First-principles data

* Ag$_{4}$BC$_{3}$ (P$\bar{6}$m2, #187): DFT (PBEsol) (remark: doubtful: the cell and its end members may not have kept one structure) excess enthalpy over a mechanical mixture of P63/mmc AgB and P63/mmc AgC -62.60 meV atom⁻¹
* Ag$_{2}$BC (P$\bar{6}$m2, #187): DFT (r2SCAN) (remark: doubtful: the cell and its end members may not have kept one structure) excess enthalpy over a mechanical mixture of P63/mmc AgB and P63/mmc AgC -113.4 meV atom⁻¹